DFT results

At the r2SCAN+U level, Gd3CuO6 in P-1 shows a computed direct band gap of 1.26 eV and a bandgap calculated with spin–orbit coupling (SOC) of 0.88 eV. At the HSE06 level, TaGaCa2O6 in P21/m shows a computed direct band gap of 5.21 eV.